{"compound": "BN", "space_group": "F-43m", "system": "+2.25% shear strain between [110] and [001]", "method": "LAK", "strain energy [meV atom⁻¹]": 4.380, "shear stress τ [GPa]": 10.54}
{"compound": "BaPdO3", "space_group": "P63mc", "system": "+2.4% uniaxial strain along [11-20], other dimensions held", "method": "BLYP", "strain energy [meV atom⁻¹]": 2.754, "axial stress under uniaxial loading (tensile positive) [GPa]": 2.170}
{"compound": "orthorhombic CN4Si2", "space_group": "Aea2", "system": "uniaxial [100] strain of +2.4%", "method": "PET-MAD-S 1.6 (machine-learned potential)", "strain energy [meV atom⁻¹]": 3.162, "axial stress under uniaxial loading (tensile positive) [GPa]": 3.204}
{"compound": "Sc2AlN3", "space_group": "I4/mmm", "system": "+2.25% uniaxial strain along [001], other dimensions held", "method": "vdW-DF-C09", "strain energy [meV atom⁻¹]": 6.290, "axial stress under uniaxial loading (tensile positive) [GPa]": 8.157}
{"compound": "orthorhombic BeCl3Rb", "space_group": "Cmc2_1", "system": "+2.4% axial strain along [001] at fixed cross-section", "method": "DFT-PBEsol", "strain energy [meV atom⁻¹]": 1.654, "axial stress under uniaxial loading (tensile positive) [GPa]": 0.786}
{"compound": "rhombohedral Na2O6SnTe", "space_group": "R3", "system": "uniaxial [0001] strain of -1%", "method": "DFT (r2SCAN)", "strain energy [meV atom⁻¹]": 0.352, "axial stress under uniaxial loading (tensile positive) [GPa]": -0.880}
{"compound": "Rb2BiSbO4", "space_group": "C2", "system": "-1.5% uniaxial strain along [100]", "method": "r2SCAN+SOC", "strain energy [meV atom⁻¹]": 0.507, "axial stress under uniaxial loading (tensile positive) [GPa]": -0.510}
{"compound": "ZnGa2SeSTe2", "space_group": "P1", "system": "-2% biaxial strain in the (100) plane", "method": "MACE-MPA-0+D3(BJ) (machine-learned potential)", "strain energy [meV atom⁻¹]": 4.924, "mean in-plane stress σ∥ (positive = tensile) [GPa]": -1.534}